ordered W$_{0.5}$Mo$_{0.5}$Te$_{2}$, isolated sheet; PBEsol+SOC; work function 4.4 eV
ordered GeS$_{1.25}$Se$_{0.75}$, isolated sheet; LDA (remark: doubtful); work function 5.8 eV
Ti$_{2}$Sn$_{2}$S$_{7}$Se, isolated sheet, +1.6% uniaxial strain along a shortest lattice vector; GGA-PBEsol; work function 6.1 eV
TaWTe$_{4}$, isolated sheet; MS2; work function 5.1 eV
CdO, sheet; LDA; work function 5.0 eV
TaTeSe, isolated sheet; GGA-PBE (remark: doubtful); work function 5.0 eV
Mn2AsPSe6, sheet, on the lattice of Mn2AsPS6; GGA-PBEsol (remark: doubtful: a control may not isolate what it is meant to, or may not be quite as described); work function 4.6 eV
HfZrSn2Se8, sheet, +1.2% uniaxial strain along a shortest lattice vector; LDA; work function 6.0 eV
MoSnS$_{4}$, isolated sheet, on the lattice of ZrSnS4; HSE (remark: doubtful: this k-mesh is coarse for a metal); work function 6.0 eV
VS$_{2}$, isolated sheet; GGA-PBE (remark: doubtful); work function 5.6 eV
ZrTe5, sheet; HSE (remark: doubtful: the step to a band edge, which was taken from another method's bands, may not hold here); work function 4.4 eV
TiMoTe4, sheet, +2% uniaxial strain along a shortest lattice vector; rev-vdW-DF2 (remark: doubtful); work function 5.1 eV
WVS₄, isolated sheet; GGA-PBE; work function 5.9 eV
ZnIn2S4, sheet; MS2 (remark: doubtful); work function 6.7 eV
Ti$_{3}$Se$_{5}$S, isolated sheet, +1% biaxial strain in its plane; GGA-PBE; work function 5.4 eV
HfTaSe$_{2}$Te$_{2}$, isolated sheet; GGA-PBEsol (remark: doubtful); work function 4.4 eV
NbSSe, sheet, -0.5% biaxial strain in its plane; GGA-PBE (remark: doubtful); work function 5.6 eV
Ge, isolated sheet; GGA-PBE (remark: doubtful); work function 4.7 eV
NiFePBr, isolated sheet, +0.8% uniaxial strain in its plane, at right angles to a shortest lattice vector; optB88-vdW (remark: doubtful); work function 5.0 eV
ZrCl, isolated sheet; GGA-PBEsol; work function 3.9 eV
VSnS$_{2}$Se$_{2}$, isolated sheet; WC; work function 5.7 eV
SnSTe, isolated sheet; GGA-PBE (remark: doubtful); work function 5.7 eV
C, isolated sheet, +2.4% biaxial strain in its plane; GGA-PBE (remark: doubtful); work function 4.4 eV
SnGeBi4S8, sheet; GGA-PBE (remark: doubtful); work function 6.1 eV